Sb (R-3m) by r²SCAN with spin-orbit coupling -> k-space separation of the Weyl nodes closest to the Fermi level (r2SCAN) 0.00 Å⁻¹